Simulation summary

* Ni$_{3}$SrGe$_{2}$ in P6$_{3}$/mmc, (10$\bar{1}$0)-oriented surface, 6.9 Å film: PBEsol γ$_{surf}$ 1.65 J/m²
* Zr$_{3}$C$_{2}$ in R$\bar{3}$m, neutral H$_{i}$ center, 35-atom cell: LAK density of states within about 0.4 eV of the Fermi energy 0.469 states/eV per atom